Simulation summary

According to DFT-PBEsol, rubidium-site barium in RbAgF₃ (rubidium silver fluoride) (No. 140) (sublattice concentration 1/6) has a density of states within about 0.4 eV of the Fermi level of 0.297 states/eV per atom.
According to vdW-DF-C09, the (001) surface of MnP-type NiSi (Pnma) (5.6 Å film) (remark: doubtful: it includes the strain energy of another functional's geometry) has a surface energy of 2.39 J/m2.